First-principles data

Within r2SCAN ΔSCF on r2SCAN+rVV10 geometries, a C atom (in C4H10AlO3; bonded to 2 H, C and Al; one of 2 alike) of the adsorbed product of the step O-AlEt2* + O3 → O-AlEt(CH2CH2-OOOH)* (earlier: AlEt3 monomer binds at O-H and loses Et as C2H6) on hydroxylated α-Al2O3(0001), with 15.3 bridging OH per nm² (coverage 0.73 per nm²) (remark: its lab check passed, but had no case like this; the product may have lower forms) is found to have a BE(C 1s) relative to E$_{vac}$ of the surface prior to adsorption (single-line experimental calibration) of 287.33 eV.

Within PBEsol ΔSCF on r2SCAN+rVV10 geometries, a C atom (in C10H10O3Sc; bonded to H and 2 C; C-C 1.35 to 1.47 Å) of the adsorbed product of the step O-Sc(C5H5)2* + O3 → O-Sc(C5H5)(C5H5O3)* (earlier: ScCp3 binds at O-H and loses Cp as CpH) on α-cristobalite SiO$_{2}$(101) surface with 4.9 single silanol groups per nm² (surface coverage 0.61 nm⁻²) (remark: its lab check passed, but had no case like this; the product may have lower forms) is found to have a BE(C 1s) relative to E$_{vac}$ of the surface prior to adsorption (single-line experimental calibration) of 289.91 eV.

A C atom (bonded to 2 O) of intact adsorbed CO2 on fluorine-terminated m-HfO$_{2}$(001) with a bridging F density of 7.6 nm⁻² (surface coverage 0.95 nm⁻²) was studied in r2SCAN ΔSCF on r2SCAN+rVV10 geometries (remark: its lab check passed, but had no case like this; one of several forms of this termination; the surface is metastable, as it has a lower form; less sure, as electrons probably drifted into a level that the hole pulls down), where its BE(C 1s) relative to E$_{vac}$ of the surface prior to adsorption (single-line experimental calibration) equals 297.19 eV.